Simulation summary

hybrid DFT (HSE06) gives Li4Bi4SeS3 [Cm, monoclinic] (remark: doubtful: it includes the strain energy of another functional's geometry) an excess enthalpy over a mechanical mixture of P21/m LiBiS and P21/m LiBiSe of 1.052 meV/atom.